Computed values

formula & case & functional & remark & E$_{seg}$,min (from a substitutional site in bulk Al$_3$Sc, negative if bound) [eV] \\
\hline
Ru on the Sc site at the coincidence interface between Al$_3$Sc(111) and Ti-terminated TiN(111) & area per solute 0.87 nm², supercell with 1:4 surface cells, rotation angle 0°, in-plane strains in TiN of -3.4% and -3.4% & r2SCAN & not checked against measurements; an idealized interface, with no sites tried inside the TiN & -1.36 \\